Calculated properties

crystal; symmetry; theory; remark; energy relative to the composition-weighted average of FeCo₂Ge₂ and FeCo₂Si₂ in their Pmma forms [meV atom⁻¹]
FeCo2SiGe; Pmma; r²SCAN; doubtful: it includes the strain energy of another functional's geometry; 12.01